scalar-relativistic Hartree-Fock gives a neutral Rh atom interacting with a neutral Au atom in vacuum (lowest electronic state found, head-on collision, by centre-of-mass energy) (remark: not checked against measurements) a r_min at 1 eV of 2.169 angstrom, a r_min at 3 eV of 2.023 angstrom, a r_min at 10 eV of 1.787 angstrom, a r_min at 30 eV of 1.520 angstrom, a r_min at 100 eV of 1.225 angstrom and a r_min at 300 eV of 0.978 angstrom. scalar-relativistic LDA gives a neutral Mn atom interacting with a neutral Ta atom in vacuum (lowest electronic state found, head-on collision, by centre-of-mass energy) (remark: not checked against measurements; lacks spin-orbit coupling, which matters here) a r_min at 1 eV of 1.471 angstrom, a r_min at 3 eV of 1.435 angstrom, a r_min at 10 eV of 1.349 angstrom, a r_min at 30 eV of 1.217 angstrom and a r_min at 100 eV of 1.023 angstrom. scalar-relativistic Hartree-Fock predicts that a neutral Cr atom interacting with a neutral Bi atom in vacuum (lowest electronic state found, head-on collision, by centre-of-mass energy) (remark: not checked against measurements) has a r_min at 300 eV of 0.910 angstrom, a r_min at 1000 eV of 0.661 angstrom and a r_min at 3000 eV of 0.4758 angstrom. scalar-relativistic Hartree-Fock predicts that a neutral N atom interacting with a neutral As atom in vacuum (lowest electronic state found, head-on collision, by centre-of-mass energy) (remark: not checked against measurements) has a r_min at 1000 eV of 0.389 angstrom and a r_min at 3000 eV of 0.2433 angstrom. scalar-relativistic PBE0 predicts that a neutral Ni atom interacting with a neutral Te atom in vacuum (lowest electronic state found, head-on collision, by centre-of-mass energy) (remark: not checked against measurements) has a r_min at 1 eV of 1.784 angstrom, a r_min at 3 eV of 1.706 angstrom, a r_min at 10 eV of 1.549 angstrom, a r_min at 30 eV of 1.347 angstrom, a r_min at 100 eV of 1.092 angstrom and a r_min at 300 eV of 0.866 angstrom. scalar-relativistic r2SCAN gives a neutral Ne atom interacting with a neutral Os atom in vacuum (lowest electronic state found, head-on collision, by centre-of-mass energy) (remark: not checked against measurements; lacks spin-orbit coupling, which matters here) a r_min at 1 eV of 2.040 angstrom, a r_min at 3 eV of 1.767 angstrom, a r_min at 10 eV of 1.470 angstrom, a r_min at 30 eV of 1.218 angstrom and a r_min at 100 eV of 0.954 angstrom. scalar-relativistic PBE0 gives a neutral Mo atom interacting with a neutral Te atom in vacuum (lowest electronic state found, head-on collision, by centre-of-mass energy) (remark: not checked against measurements) a r_min at 1 eV of 2.010 angstrom, a r_min at 3 eV of 1.924 angstrom, a r_min at 10 eV of 1.752 angstrom, a r_min at 30 eV of 1.531 angstrom, a r_min at 100 eV of 1.235 angstrom and a r_min at 300 eV of 0.962 angstrom. scalar-relativistic Hartree-Fock gives a neutral Be atom interacting with a neutral In atom in vacuum (lowest electronic state found, head-on collision, by centre-of-mass energy) (remark: not checked against measurements) a r_min at 1000 eV of 0.3662 angstrom and a r_min at 3000 eV of 0.2282 angstrom. scalar-relativistic PBE0 predicts that a neutral Cs atom interacting with a neutral W atom in vacuum (lowest electronic state found, head-on collision, by centre-of-mass energy) (remark: not checked against measurements; lacks spin-orbit coupling, which matters here) has a r_min at 1 eV of 2.335 angstrom, a r_min at 3 eV of 2.134 angstrom, a r_min at 10 eV of 1.857 angstrom, a r_min at 30 eV of 1.587 angstrom and a r_min at 100 eV of 1.285 angstrom. scalar-relativistic LDA predicts that a neutral N atom interacting with a neutral O atom in vacuum (lowest electronic state found, head-on collision, by centre-of-mass energy) (remark: not checked against measurements) has a r_min at 1 eV of 0.854 angstrom, a r_min at 3 eV of 0.835 angstrom, a r_min at 10 eV of 0.781 angstrom, a r_min at 30 eV of 0.689 angstrom, a r_min at 100 eV of 0.548 angstrom and a r_min at 300 eV of 0.400 angstrom. scalar-relativistic LDA gives a neutral Ne atom interacting with a neutral Au atom in vacuum (lowest electronic state found, head-on collision, by centre-of-mass energy) (remark: not checked against measurements) a r_min at 1000 eV of 0.528 angstrom and a r_min at 3000 eV of 0.3609 angstrom. scalar-relativistic MP2 gives a neutral S atom interacting with a neutral Tc atom in vacuum (lowest electronic state found, head-on collision, by centre-of-mass energy) (remark: not checked against measurements) a r_min at 1000 eV of 0.541 angstrom and a r_min at 3000 eV of 0.3698 angstrom. scalar-relativistic r2SCAN predicts that an isolated pair of neutral Al and Hg atoms (lowest electronic state found, head-on collision, by centre-of-mass energy) (remark: not checked against measurements) has a r_min at 1 eV of 2.064 angstrom, a r_min at 3 eV of 1.876 angstrom, a r_min at 10 eV of 1.609 angstrom, a r_min at 30 eV of 1.343 angstrom, a r_min at 100 eV of 1.059 angstrom and a r_min at 300 eV of 0.814 angstrom. scalar-relativistic ωB97M-V gives a neutral C atom interacting with a neutral Fe atom in vacuum (lowest electronic state found, head-on collision, by centre-of-mass energy) (remark: not checked against measurements) a r_min at 1 eV of 1.198 angstrom, a r_min at 3 eV of 1.145 angstrom, a r_min at 10 eV of 1.031 angstrom, a r_min at 30 eV of 0.878 angstrom, a r_min at 100 eV of 0.691 angstrom and a r_min at 300 eV of 0.520 angstrom. scalar-relativistic PBE0 gives a neutral H atom interacting with a neutral Br atom in vacuum (lowest electronic state found, head-on collision, by centre-of-mass energy) (remark: not checked against measurements) a r_min at 1 eV of 1.002 angstrom, a r_min at 3 eV of 0.951 angstrom, a r_min at 10 eV of 0.838 angstrom, a r_min at 30 eV of 0.679 angstrom, a r_min at 100 eV of 0.4686 angstrom and a r_min at 300 eV of 0.298 angstrom. scalar-relativistic CCSD(T) predicts that a neutral Mn atom interacting with a neutral Zn atom in vacuum (lowest electronic state found, head-on collision, by centre-of-mass energy) (remark: not checked against measurements) has a r_min at 1 eV of 2.274 angstrom, a r_min at 10 eV of 1.565 angstrom, a r_min at 100 eV of 0.978 angstrom, a r_min at 300 eV of 0.740 angstrom, a r_min at 1000 eV of 0.528 angstrom and a r_min at 3000 eV of 0.3742 angstrom. scalar-relativistic PBE0 predicts that a neutral Xe atom interacting with a neutral Ba atom in vacuum (lowest electronic state found, head-on collision, by centre-of-mass energy) (remark: not checked against measurements) has a r_min at 1 eV of 2.882 angstrom, a r_min at 3 eV of 2.516 angstrom, a r_min at 10 eV of 2.129 angstrom, a r_min at 30 eV of 1.777 angstrom, a r_min at 100 eV of 1.383 angstrom and a r_min at 300 eV of 1.047 angstrom. scalar-relativistic LDA predicts that an isolated pair of neutral Ne and Mg atoms (lowest electronic state found, head-on collision, by centre-of-mass energy) (remark: not checked against measurements) has a r_min at 1 eV of 1.798 angstrom, a r_min at 3 eV of 1.495 angstrom, a r_min at 10 eV of 1.230 angstrom, a r_min at 30 eV of 1.011 angstrom, a r_min at 100 eV of 0.772 angstrom and a r_min at 300 eV of 0.513 angstrom. scalar-relativistic r2SCAN gives a neutral Cr atom interacting with a neutral Re atom in vacuum (lowest electronic state found, head-on collision, by centre-of-mass energy) (remark: not checked against measurements) a r_min at 300 eV of 0.840 angstrom, a r_min at 1000 eV of 0.633 angstrom and a r_min at 3000 eV of 0.4565 angstrom. scalar-relativistic PBE0 predicts that a neutral Fe atom interacting with a neutral Zr atom in vacuum (lowest electronic state found, head-on collision, by centre-of-mass energy) (remark: not checked against measurements) has a r_min at 1 eV of 1.547 angstrom, a r_min at 3 eV of 1.483 angstrom, a r_min at 10 eV of 1.358 angstrom, a r_min at 30 eV of 1.199 angstrom, a r_min at 100 eV of 0.988 angstrom and a r_min at 300 eV of 0.793 angstrom. scalar-relativistic ωB97M-V predicts that a neutral K atom interacting with a neutral Sc atom in vacuum (lowest electronic state found, head-on collision, by centre-of-mass energy) (remark: not checked against measurements) has a r_min at 1000 eV of 0.477 angstrom and a r_min at 3000 eV of 0.3119 angstrom. scalar-relativistic Hartree-Fock gives a neutral S atom interacting with a neutral Ru atom in vacuum (lowest electronic state found, head-on collision, by centre-of-mass energy) (remark: not checked against measurements) a r_min at 1 eV of 1.782 angstrom, a r_min at 3 eV of 1.678 angstrom, a r_min at 10 eV of 1.492 angstrom, a r_min at 30 eV of 1.270 angstrom, a r_min at 100 eV of 1.012 angstrom and a r_min at 300 eV of 0.788 angstrom. scalar-relativistic ωB97M-V gives a neutral Cr atom interacting with a neutral I atom in vacuum (lowest electronic state found, head-on collision, by centre-of-mass energy) (remark: not checked against measurements) a r_min at 1 eV of 1.935 angstrom, a r_min at 3 eV of 1.848 angstrom, a r_min at 10 eV of 1.665 angstrom, a r_min at 30 eV of 1.425 angstrom, a r_min at 100 eV of 1.133 angstrom and a r_min at 300 eV of 0.870 angstrom. scalar-relativistic MP2 predicts that an isolated pair of neutral Cs and Ir atoms (lowest electronic state found, head-on collision, by centre-of-mass energy) (remark: not checked against measurements) has a r_min at 300 eV of 1.026 angstrom. scalar-relativistic CCSD(T) predicts that a neutral Be atom interacting with a neutral As atom in vacuum (lowest electronic state found, head-on collision, by centre-of-mass energy) (remark: not checked against measurements) has a r_min at 1000 eV of 0.3123 angstrom and a r_min at 3000 eV of 0.1878 angstrom. scalar-relativistic r2SCAN gives a neutral K atom interacting with a neutral Br atom in vacuum (lowest electronic state found, head-on collision, by centre-of-mass energy) (remark: not checked against measurements) a r_min at 1000 eV of 0.536 angstrom and a r_min at 3000 eV of 0.3647 angstrom. scalar-relativistic MP2 predicts that an isolated pair of neutral Cl and Os atoms (lowest electronic state found, head-on collision, by centre-of-mass energy) (remark: not checked against measurements) has a r_min at 300 eV of 0.829 angstrom. scalar-relativistic MP2 gives an isolated pair of neutral Br and Tl atoms (lowest electronic state found, head-on collision, by centre-of-mass energy) (remark: not checked against measurements; lacks spin-orbit coupling, which matters here) a r_min at 1 eV of 1.939 angstrom, a r_min at 3 eV of 1.865 angstrom, a r_min at 10 eV of 1.701 angstrom, a r_min at 30 eV of 1.480 angstrom and a r_min at 100 eV of 1.201 angstrom. scalar-relativistic CCSD(T) predicts that a neutral Y atom interacting with a neutral Hg atom in vacuum (lowest electronic state found, head-on collision, by centre-of-mass energy) (remark: not checked against measurements; less sure, as one determinant describes the pair poorly) has a r_min at 1 eV of 2.456 angstrom and a r_min at 3 eV of 2.194 angstrom. scalar-relativistic PBE0 predicts that a neutral Nb atom interacting with a neutral Hg atom in vacuum (lowest electronic state found, head-on collision, by centre-of-mass energy) (remark: not checked against measurements) has a r_min at 1000 eV of 0.735 angstrom and a r_min at 3000 eV of 0.536 angstrom. scalar-relativistic r2SCAN predicts that a neutral Be atom interacting with a neutral Ca atom in vacuum (lowest electronic state found, head-on collision, by centre-of-mass energy) (remark: not checked against measurements) has a r_min at 1 eV of 2.095 angstrom, a r_min at 3 eV of 1.708 angstrom, a r_min at 10 eV of 1.268 angstrom, a r_min at 30 eV of 0.979 angstrom, a r_min at 100 eV of 0.701 angstrom and a r_min at 300 eV of 0.4599 angstrom. scalar-relativistic Hartree-Fock gives a neutral Te atom interacting with a neutral Ba atom in vacuum (lowest electronic state found, head-on collision, by centre-of-mass energy) (remark: not checked against measurements) a r_min at 1 eV of 2.386 angstrom, a r_min at 3 eV of 2.264 angstrom, a r_min at 10 eV of 2.021 angstrom, a r_min at 30 eV of 1.710 angstrom, a r_min at 100 eV of 1.347 angstrom and a r_min at 300 eV of 1.037 angstrom.